Simulation summary

formula & symmetry & system & theory & remark & substitutional energy [eV] \\
\hline
BeP2 & C2/c & Ir substituting for P (site 1 of 5), 1 in 16 & r2SCAN & - & 1.5 \\
sodium silver thallium fluoride (Na$_2$AgTlF$_6$) & #146 & Pb substituting for Tl (Pb$_{\mathrm{Tl}}$), sublattice concentration 1/4 & mBEEF & doubtful: it includes the strain energy of another functional's geometry & -0.7 \\
Ir3Nb & Pm-3m & Bi incorporated on the Ir sublattice, substituted fraction x = 1/24 & HSE06 & - & 3.5 \\
Heusler TiCo$_2$Al & #225 & Cr substituting for Co (Cr$_{\mathrm{Co}}$), sublattice concentration 1/16 & PBEsol & - & 1.2 \\
TaReS4 & P-1 & Cl substituting for S (site 3 of 4), 1 in 24 & r2SCAN & doubtful: it includes the strain energy of another functional's geometry & -0.4 \\
Cu-Sn compound Cu$_2$Sn & #129 & As substituting for Sn (As$_{\mathrm{Sn}}$), sublattice concentration 1/8 & HSE06 & doubtful: it includes the strain energy of another functional's geometry & 0.1 \\
Ti2NbIn & Fm-3m & Pb substituting for In, 1 in 8 & PET-OMat-S (machine-learned potential) & - & 0.3 \\
ordered In$_{0.5}$Al$_{0.5}$S & #12 & N substituting for S (N$_{\mathrm{S}}$) (2-fold site), sublattice concentration 1/16 & PBEsol & - & 1.7 \\
Mg-Cu-Bi compound MgCu$_4$Bi & #216 & Sn substituting for Bi (Sn$_{\mathrm{Bi}}$), sublattice concentration 1/4 & r2SCAN & doubtful & -0.8 \\
Ag2W2O7 & P-1 & Mo substituting for W (5-fold site), 1 in 8 & r2SCAN & doubtful & 0.8 \\
niobium zinc aluminum carbide (Nb$_4$ZnAlC$_2$) & #187 & O substituting for C (O$_{\mathrm{C}}$), sublattice concentration 1/8 & PBEsol & - & -1.5 \\
barium tin oxide (Ba$_3$Sn$_2$O$_7$) & #65 & S substituting for O (S$_{\mathrm{O}}$) (site 4 of 4), sublattice concentration 1/14 & OFR2 & - & 1.2 \\
Pb2TiNbO6 & Fm-3m & Al substituting for Pb, 1 in 8 & PET-MAD-S 1.6 (machine-learned potential) & - & 0.9 \\
NbPd2Al3 & P4/mmm & Mn substituting for Nb, 1 in 4 & MACE-MPA-0 (machine-learned potential) & - & 0.5 \\
Mg-La-Pt-Al compound MgLaPt$_2$Al$_2$ & #164 & Cd substituting for Mg (Cd$_{\mathrm{Mg}}$), sublattice concentration 1/6 & PBEsol & - & 0.5 \\
fluorite-type NiSi$_2$ & - & Ag substituting for Si (Ag$_{\mathrm{Si}}$), sublattice concentration 1/16 & r2SCAN & - & 0.7 \\
cerium ruthenium silicide (CeRuSi$_3$) & #107 & Os substituting for Ru (Os$_{\mathrm{Ru}}$), sublattice concentration 1/5 & HSE06 & doubtful: it includes the strain energy of another functional's geometry & 0.5 \\
fluorite-type PtSn$_2$ & - & Mn substituting for Sn (Mn$_{\mathrm{Sn}}$), sublattice concentration 1/16 & SevenNet-0 (machine-learned potential) & - & 0.4 \\
scandium gallium oxide (Sc$_3$GaO) & #221 & F substituting for O (F$_{\mathrm{O}}$), sublattice concentration 1/7 & PBEsol & - & 2.6 \\
yttrium scandium indium nitride (YSc$_5$InN$_7$) & #8 & S substituting for N (S$_{\mathrm{N}}$) (site 3 of 7), sublattice concentration 1/28 & r2SCAN & - & 0.8 \\
Ag-Cu-In-Sn compound Ag$_3$Cu$_2$InSn$_2$ & #6 & Cd substituting for Ag (Cd$_{\mathrm{Ag}}$) (next to 2 Ag, 4 Cu, 2 In and 3 Sn), sublattice concentration 1/12 & PET-OMat-S (machine-learned potential) & - & 0.1 \\
La-Ag-Pb compound La$_5$AgPb$_3$ & #193 & Ba substituting for La (Ba$_{\mathrm{La}}$) (14-fold site), sublattice concentration 1/20 & HSE06 & - & 0.4 \\
MoVS$_3$Se & #1 & Nb substituting for Mo (Nb$_{\mathrm{Mo}}$) (next to 4 S and 2 Se), sublattice concentration 1/4 & rVV10 & - & -0.5 \\
CaPd$_2$GeSi & #107 & Al substituting for Si (Al$_{\mathrm{Si}}$), sublattice concentration 1/5 & SG4 & - & 0.4 \\